First-principles data

## orthorhombic GeSi$_{5}$ in #51, 1.5 GPa
SevenNet-0 (machine-learned potential) results
remark: without LO-TO splitting
highest zone-center phonon frequency: 408 cm-1

## orthorhombic TiNbGa$_{2}$ in #47
SevenNet-l3i5 (machine-learned potential) results
remark: without LO-TO splitting
highest zone-center phonon frequency: 264 cm-1